Computed values

Formula & Symmetry & System & Theory & Tensile surface stress averaged over directions [N/m] \\
\hline
Ta₁₀Ga₆C & P3̄1m, no. 162 & (101̄1) surface, terminated by a half-occupied layer of Ta₂C over TaGa & DFT (r2SCAN) & 2.1 \\
Ag₂HfTe₃ & C2/m, no. 12 & (401̄) surface, terminated by Te over a half-occupied layer of Ag and Te & r2SCAN+rVV10 & 0.3 \\
Ce3Tl5 & Cmcm & (110) surface, ending in half a plane of Tl over Ce & DFT (r2SCAN) & 0.6 \\
CaCo₂F₆ & P3̄1m, no. 162 & (112̄0) surface, terminated by 2 F over F & r2SCAN+U & 0.6 \\
Ba₂Au₃ & Cmcm, no. 63 & (010) surface, terminated by Ba over Au & DFT (r2SCAN) & 0.6 \\
MoSi₂ & Pnma, no. 62 & (102) surface, terminated by Si over 2 Si & DFT (r2SCAN) & 1.9 \\
CaMg₄Sn₂ & P4₂/mnm, no. 136 & (211) surface, terminated by Mg over MgSn & DFT (r2SCAN) & 0.8 \\
GdNiAl2 & Cmcm & (001) surface, ending in Al over GdNi & DFT (r2SCAN) & 1.3 \\
Mg₈AgZn₂ & C2/m, no. 12 & (010) surface, terminated by Mg₈AgZn₂ over Mg₈AgZn₂ & DFT (r2SCAN) & 0.9 \\
LTO La₂CuO₄ & - & (010) surface, terminated by O over La & DFT (r2SCAN) & 1.8 \\
zinc-blende ZnSe & - & (110) surface, terminated by ZnSe over ZnSe & DFT (r2SCAN) & 0.3 \\
AuSc₃O₆ & P1̄, no. 2 & (100) surface, terminated by O over Sc & DFT (r2SCAN) & -0.3 \\